Computed values

[r2SCAN+rVV10] slab of Ge(111) whose top-layer atoms are each capped with one H, etch step (*Ge)GeHCl2 + H2O(g) → *GeH + GeHCl2(OH)(g) (H2O breaking the last Ge-Ge back bond), simulation cell of 1.25 nm²: Ge-O distance at the transition state (a bond that the reaction forms) = 1.94 Å, Ge-H distance at the transition state (a bond that the reaction forms) = 2.09 Å, scissile O–H bond length in the transition structure = 1.05 Å, TS bond distance of the Ge–Ge bond cleaved in the reaction = 3.25 Å